Computed values

CaO in Fm3̄m, cubic, (001)[110] shear loading, all other σ_ij = 0 by DFT (r2SCAN) -> shear modulus (at small strain) 80 GPa
IrAl3 in P63/mmc, Na3As-type structure, in shear on (0001) along [-12-10], other stresses relaxed by DFT (r2SCAN) -> shear modulus (at small strain) 59 GPa